Crystal & Space group & System & Functional & Remark & Result \\
\hline
monoclinic sodium antimony disulfide & No. 15 & input structure in space group P-1 & DFT (r2SCAN) & - & formation enthalpy -0.82 eV per atom \\
Na4SrCO & P-6m2 & - & DFT (r2SCAN) & - & volume 20.8 Å³ per atom \\
rhombohedral Mn2S3 (manganese(III) sulfide) & No. 167 & -1% biaxial strain parallel to (0001) & DFT (r2SCAN) & - & average DOS within approximately ±0.2 eV of the Fermi level 0.445 states/eV per atom; maximum local spin moment 2.864 μB \\
monoclinic ordered Li2Si0.5Ge0.5S3 & No. 8 & - & DFT (r2SCAN) & - & calculated energy band gap 1.70 eV \\
monoclinic HfSnO4 & No. 6 & - & HSEsol & doubtful: the cells may differ in a second way, such as a distortion that only some of them made, so their differences needn't come from the stated change & effective mass of electrons 0.33 m₀ \\
tetragonal Ti2Co4AlIr & No. 123 & - & DFT (r2SCAN) & - & formation enthalpy -0.41 eV per atom \\
cubic MnRuRhGe & No. 216 & -1% biaxial strain parallel to (001) & DFT-PBEsol & - & volume 13.1 Å³ per atom \\
In4Ga3AlAs8 & P-4m2 & - & DFT (r2SCAN) & - & strong-absorption onset (α = 10 μm⁻¹) 1.913 eV; extinction coefficient at 193 nm 2.556 \\
tetragonal Ti2Pt8Zn3InGa2 & No. 139 & - & DFT (r2SCAN) & - & volume 15.1 Å³ per atom \\
Ni5AgIn9 & P31m & - & HSE12s & - & volume 18.2 Å³ per atom \\
orthorhombic Co3NiCu2 & No. 38 & - & DFT (r2SCAN) & - & average DOS within approximately ±0.2 eV of the Fermi level 0.809 states/eV per atom; spin polarization ratio near the Fermi energy -68.60 %; maximum local spin moment 1.982 μB \\
orthorhombic Ge2Si3C7 & No. 38 & pressure: 2 GPa & r2SCAN+rVV10 & - & volume 12.9 Å³ per atom \\
orthorhombic Rb2FeO4 (rubidium ferrate) & No. 63 & magnetic moments reversed on every other (001) plane & AM05 & - & magnetic moment 0.00 μB per atom \\
tetragonal CTe2 (carbon ditelluride) & No. 136 & - & r2SCAN+D3(BJ) & - & mh* (harmonic average over directions) 0.522 m₀ \\
rhombohedral La2VNiO6 & No. 148 & - & hybrid DFT (HSE06) & not the ground state & maximum local spin moment 1.693 μB \\
trigonal HgAsSb & No. 156 & +2% biaxial (0001) strain at constant perpendicular cell length & DFT (r2SCAN) & - & average nearest-neighbor distance 2.901 angstrom; d_min(Hg–first shell) 3.193 angstrom; maximum distance from Hg to its first-shell neighbors 3.299 angstrom \\